At the r²SCAN level, a tetragonal Co<sub>2</sub>Ge(001) slab [P4/nmm, no. 129] (11.7 Å thin film) shows a surface energy of 1.16 J/m².

At the HSE level, triclinic WZn<sub>2</sub>CuO<sub>6</sub> [P1, no. 1] shows a calculated widest gap near the Fermi level of 3.137 eV, a calculated gap between filled and empty levels of 3.137 eV and a largest spin moment on one atom of 0.756 μB.

At the r²SCAN level, a Bi dopant on a Se site (site 1 of 3) in rhombohedral Zn<sub>5</sub>Be<sub>2</sub>S<sub>4</sub>Se<sub>3</sub> [R3m, no. 160] (1-in-9 replacement) shows a substitution energy of 3.70 eV.

At the AM05 level, tetragonal CuAg<sub>3</sub> [P4/nmm, no. 129] shows a density of states within about 0.4 eV of the Fermi level of 0.291 states/eV per atom.

At the r²SCAN level, monoclinic HfSi<sub>2</sub> [C2/c, no. 15] shows a lattice constant a of 3.657 Å, a lattice constant b of 14.59 Å and a lattice constant c of 3.641 Å.

According to r²SCAN, orthorhombic In<sub>2</sub>AuYb [Cmcm, no. 63] has a bulk modulus of 71 GPa.

At the HISS level, a hexagonal SnMn(10-10) slab [P6/mmm, no. 191] (16.9 Å thin film) shows a magnetic moment of 1.97 μB per atom.

According to HSE, a Cd dopant on a Ga site (site 2 of 3) in orthorhombic AlGa<sub>2</sub>Sb<sub>3</sub> [Pmm2, no. 25] (1-in-8 replacement) has a substitution energy of 0.93 eV.